First-principles data

formula & symmetry & case & functional & result & observed \\
\hline
Ba₂LaTaO₆ & C2/m & P = 5 GPa & HLE17 & calculated E_gap 3.73 eV & - \\
PbGe₄C & P3m1 & - & GGA-PBEsol & formation energy per atom 0.46 eV atom⁻¹ & - \\
AlN & F-43m & +0.75% uniaxial strain along [111] & HSE & calculated E_gap 4.60 eV & unstrained AlN (zincblende, F-43m): band gap = 5.4 eV (indirect) \\
V₄ZnC₂P & P-6m2 & - & r²SCAN & volume per atom 11.5 Å³/atom & - \\